Calculations on Na2PdIn8 (P4/mmm) with DFT-r2SCAN yield a lightness (L*) of 93, a colour parameter a* of 0.00, a CIELAB b* of -1 and a chroma C* of 1.
Calculations on LaRhSn (C2/m) with DFT-r2SCAN yield a cell volume per atom of 24.5 Å³/atom.
With DFT-r2SCAN, we obtain for GdMnGe (Pnma) an average atomic basin volume of gadolinium from Bader analysis of 18.9 Å^3, an average atomic basin volume of manganese from Bader analysis of 16.5 Å^3 and an average atomic basin volume of germanium from Bader analysis of 26.0 Å^3.
With DFT-r2SCAN, we obtain for PdPt5Cu4 (P4/mmm) a nearest-neighbour Pt–Cu distance of 2.64 Å and a shortest Pd–Pd bond length of 2.74 Å.
Calculations on SrOsO5 (Cc) with r²SCAN + SOC yield a spin splitting of the valence band of 1 meV, a spin splitting of the conduction band of 12 meV and a SOC-induced spin-splitting parameter α (conduction band) of 0.14 eV Å.
With DFT-r2SCAN, we obtain for Ba2CuGe2Si (Fmmm) a nearest-neighbour Cu–Si distance of 2.37 Å, a nearest-neighbour Cu–Ge distance of 2.45 Å, a nearest-neighbour Ba–Cu distance of 3.48 Å and a nearest-neighbour Ba–Si distance of 3.48 Å.
Calculations on Cu2Al (I4/mmm) with DFT-r2SCAN yield a width of the hyperbolic frequency range of 0.00 eV and an average interband dielectric loss factor ε″ over the 800–2500 nm band of 27.
Calculations on Ag3InCl6 (P21/c) with DFT-r2SCAN yield a cell volume per atom of 23.1 Å³/atom.